Simulation summary

Ca2NiMoO6 (P21/c) / r2SCAN+U / density 4.82 g/cm³ / energy above competing phases 12 meV/atom
Hf3P2S3 (P2_1/m) / r2SCAN+rVV10 / formation energy -1.44 eV/atom
ZnIn2As2Te (Cc) / r²SCAN / magnetic moment 0.00 μB/atom
PbI2 (Fm-3m) / r²SCAN / density 6.14 g/cm³ / energy above competing phases 124 meV/atom / cohesive energy 2.42 eV/atom [measured: PbI2 (P-3m1): density 6.2 g/cm³ (300 K), cohesive energy 1.97 eV per atom]
BaYFe4Si4 (P4/mmm) / r²SCAN / volume 17.9 Å³/atom
Cs2Pt4Zn3 (Ibam) / r²SCAN / magnetic moment 0.00 μB/atom
CaCu3Os4O12 (Im-3) / r2SCAN+U / magnetic moment 0.00 μB/atom
OsSbO4 (P2_1/m) / r2SCAN linear response / magnon bandwidth by linear response 411 meV / Curie-Weiss temperature by linear response -563 K / magnon speed by linear response 122.0 km/s / mean-field Néel temperature by linear response 1184 K